{"compound": "Hf₂Ta₂AlC₃", "space_group": "P6₃/mmc", "method": "GGA-PBEsol", "bulk modulus B_0 [GPa]": 218}
{"compound": "IrSb", "space_group": "P63/mmc", "system": "(11-20) surface, 12.0 Å film", "method": "HSE", "electronic density of states near the Fermi level (within about 0.2 eV) [states/eV per atom]": 0.314}